monoclinic O₆PuSe₂ [P2₁/c, no. 14] | r2SCAN+U | average Bader volume per Pu atom: 15.7 Å3 | average Bader volume per Se atom: 15.2 Å3 | average Bader volume per O atom: 14.3 Å3
orthorhombic AcH₅Os [Cmcm, no. 63] | r2SCAN meta-GGA | average Bader volume per Ac atom: 22.9 Å3 | average Bader volume per Os atom: 18.6 Å3 | average Bader volume per H atom: 6.8 Å3
Au4GaGe [P4/mmm] | r2SCAN meta-GGA | average Bader volume per Au atom: 22.1 Å3 | average Bader volume per Ga atom: 11.7 Å3 | average Bader volume per Ge atom: 14.0 Å3
triclinic C₆HCl₄NO₂ [P-1, no. 2] | r2SCAN+rVV10 | average Bader volume per C atom: 9.1 Å3 | average Bader volume per H atom: 6.0 Å3 | average Bader volume per O atom: 16.8 Å3 | average Bader volume per N atom: 6.3 Å3 | average Bader volume per Cl atom: 28.9 Å3
monoclinic Br₄HoRb [C2/c, no. 15] | r2SCAN+rVV10 | average Bader volume per Rb atom: 28.8 Å3 | average Bader volume per Ho atom: 15.5 Å3 | average Bader volume per Br atom: 41.2 Å3
YIrGe [P-62m] | r2SCAN meta-GGA | average Bader volume per Y atom: 14.1 Å3 | average Bader volume per Ir atom: 22.6 Å3 | average Bader volume per Ge atom: 18.4 Å3
Ti2VAl3 [Cmmm] | r2SCAN meta-GGA | average Bader volume per Ti atom: 12.5 Å3 | average Bader volume per V atom: 14.9 Å3 | average Bader volume per Al atom: 18.0 Å3
orthorhombic AlLi₃Sb₂ [Ibam, no. 72] | r2SCAN meta-GGA | average Bader volume per Li atom: 4.2 Å3 | average Bader volume per Al atom: 10.5 Å3 | average Bader volume per Sb atom: 54.4 Å3
monoclinic CrCs₂SSe₂ [C2/c, no. 15] | r2SCAN+rVV10 | average Bader volume per Cs atom: 38.4 Å3 | average Bader volume per Cr atom: 10.9 Å3 | average Bader volume per Se atom: 34.5 Å3 | average Bader volume per S atom: 38.2 Å3
tetragonal AuKS₂ [P4/mbm, no. 127] | r2SCAN+rVV10 | average Bader volume per K atom: 19.7 Å3 | average Bader volume per Au atom: 22.5 Å3 | average Bader volume per S atom: 26.9 Å3
orthorhombic B₄LuNi [Pbam, no. 55] | r2SCAN meta-GGA | average Bader volume per Lu atom: 11.8 Å3 | average Bader volume per Ni atom: 9.8 Å3 | average Bader volume per B atom: 8.4 Å3
AcScGeO5 [C2/c] | r2SCAN meta-GGA | average Bader volume per Sc atom: 8.5 Å3 | average Bader volume per Ac atom: 21.4 Å3 | average Bader volume per Ge atom: 8.0 Å3 | average Bader volume per O atom: 14.9 Å3
hexagonal CoInLa₃S₇ [P6₃, no. 173] | r2SCAN meta-GGA | average Bader volume per La atom: 20.9 Å3 | average Bader volume per Co atom: 11.3 Å3 | average Bader volume per In atom: 17.4 Å3 | average Bader volume per S atom: 27.5 Å3
orthorhombic Al₂Bi₆Ca₅ [Pbam, no. 55] | r2SCAN+rVV10 | average Bader volume per Ca atom: 15.4 Å3 | average Bader volume per Al atom: 14.5 Å3 | average Bader volume per Bi atom: 48.6 Å3
rhombohedral MgO₂Zn [R-3m, no. 166] | r2SCAN meta-GGA | average Bader volume per Mg atom: 4.5 Å3 | average Bader volume per Zn atom: 8.5 Å3 | average Bader volume per O atom: 12.5 Å3
cubic Fe₄MoRh [F-43m, no. 216] | r2SCAN meta-GGA | average Bader volume per Mo atom: 14.8 Å3 | average Bader volume per Fe atom: 11.0 Å3 | average Bader volume per Rh atom: 16.8 Å3
cubic AcAgCl₆Fr₂ [Fm-3m, no. 225] | r2SCAN+rVV10 | average Bader volume per Fr atom: 45.5 Å3 | average Bader volume per Ag atom: 18.6 Å3 | average Bader volume per Ac atom: 23.6 Å3 | average Bader volume per Cl atom: 34.2 Å3
rhombohedral Pt₂RbS₃ [R-3m, no. 166] | r2SCAN meta-GGA | average Bader volume per Rb atom: 29.2 Å3 | average Bader volume per Pt atom: 19.9 Å3 | average Bader volume per S atom: 25.5 Å3
tetragonal Al₄Ba₂Ga₃Si [P-4m2, no. 115] | r2SCAN meta-GGA | average Bader volume per Ba atom: 25.9 Å3 | average Bader volume per Ga atom: 28.3 Å3 | average Bader volume per Al atom: 14.8 Å3 | average Bader volume per Si atom: 28.9 Å3
tetragonal BaNa₂O₄Si [I-42m, no. 121] | r2SCAN meta-GGA | average Bader volume per Na atom: 8.3 Å3 | average Bader volume per Ba atom: 24.5 Å3 | average Bader volume per Si atom: 2.9 Å3 | average Bader volume per O atom: 17.1 Å3
Tm3Ir4Ge13 [Pm-3n] | r2SCAN meta-GGA | average Bader volume per Tm atom: 14.8 Å3 | average Bader volume per Ir atom: 20.6 Å3 | average Bader volume per Ge atom: 17.7 Å3
LaRh2GaP [P4/nmm] | r2SCAN meta-GGA | average Bader volume per La atom: 19.8 Å3 | average Bader volume per Rh atom: 18.6 Å3 | average Bader volume per Ga atom: 15.2 Å3 | average Bader volume per P atom: 15.9 Å3
monoclinic C₄Nb₂Ti₃ [C2/m, no. 12] | r2SCAN meta-GGA | average Bader volume per Ti atom: 8.6 Å3 | average Bader volume per Nb atom: 14.8 Å3 | average Bader volume per C atom: 12.4 Å3
monoclinic CuO₈Ta₂Zn₂ [C2/c, no. 15] | r2SCAN+U | average Bader volume per Cu atom: 9.2 Å3 | average Bader volume per Zn atom: 9.3 Å3 | average Bader volume per Ta atom: 9.3 Å3 | average Bader volume per O atom: 12.4 Å3
tetragonal Al₉GaMg₂ [P4/mmm, no. 123] | r2SCAN meta-GGA | average Bader volume per Mg atom: 5.8 Å3 | average Bader volume per Ga atom: 19.9 Å3 | average Bader volume per Al atom: 19.1 Å3
monoclinic Bi₂LaRb₃Te₆ [C2/m, no. 12] | r2SCAN+rVV10 | average Bader volume per Rb atom: 30.2 Å3 | average Bader volume per La atom: 24.0 Å3 | average Bader volume per Bi atom: 26.9 Å3 | average Bader volume per Te atom: 50.0 Å3
rhombohedral Cs₂F₆MgZn [R-3m, no. 166] | r2SCAN meta-GGA | average Bader volume per Cs atom: 30.1 Å3 | average Bader volume per Mg atom: 4.7 Å3 | average Bader volume per Zn atom: 8.9 Å3 | average Bader volume per F atom: 14.1 Å3
monoclinic As₄Ni₃PdTiZr₂ [Pm, no. 6] | r2SCAN meta-GGA | average Bader volume per Zr atom: 13.5 Å3 | average Bader volume per Ti atom: 10.5 Å3 | average Bader volume per Ni atom: 12.9 Å3 | average Bader volume per Pd atom: 18.7 Å3 | average Bader volume per As atom: 20.6 Å3
cubic Cl₆CuFr₂Mo [Fm-3m, no. 225] | r2SCAN+U+rVV10 | average Bader volume per Fr atom: 36.3 Å3 | average Bader volume per Cu atom: 12.6 Å3 | average Bader volume per Mo atom: 14.5 Å3 | average Bader volume per Cl atom: 26.7 Å3
orthorhombic B₄Ca₂Ir₅ [Fmmm, no. 69] | r2SCAN meta-GGA | average Bader volume per Ca atom: 12.5 Å3 | average Bader volume per Ir atom: 19.0 Å3 | average Bader volume per B atom: 8.0 Å3
monoclinic Ca₃In₂Sn₄ [C2/m, no. 12] | r2SCAN meta-GGA | average Bader volume per Ca atom: 16.2 Å3 | average Bader volume per In atom: 28.5 Å3 | average Bader volume per Sn atom: 39.2 Å3
monoclinic Ac₂C₂I [C2/c, no. 15] | r2SCAN+rVV10 | average Bader volume per Ac atom: 26.8 Å3 | average Bader volume per C atom: 16.4 Å3 | average Bader volume per I atom: 43.7 Å3